According to r2SCAN meta-GGA, intermetallic ScAu2 [I4/mmm] has a volume of 18.3 Å³/atom. According to GGA-PBEsol, AlBN2 [R3m] ((0001) plane strained biaxially by +1.5%) has a volume of 8.4 Å³/atom. According to r2SCAN meta-GGA, intermetallic TaMo2 [P-3m1] has a volume of 16.3 Å³/atom. According to PET-MAD-S 1.6 (machine-learned potential), AlB2-type NbB2 (+1% uniaxial deformation along [11-20]) has a volume of 9.4 Å³/atom.